## amorphous InGaZnO₄ cooled from the melt at 270 K/ps, O atom (bonded to 2 In and 1 Ga; 3.26 Å from the defect) at an O vacancy holding one H (charge +1; as H on metal; the missing O was bonded to 2 In and 2 Zn; nearest metals Zn at 1.7 Å, Zn at 2.0 Å, In at 2.1 Å, In at 3.0 Å and In at 3.5 Å)
DFT (r2SCAN) results
remark: not checked against measurements; a learned potential made the glass; without the cell's charged background, about 0.2 eV higher per unit of positive charge; with the core hole its sign may differ
initial-state O 1s binding-energy shift (relative to its element's mean in the defect-free film): -0.63 eV
initial-state O 1s binding-energy shift (relative to the same atom without the defect): 0.17 eV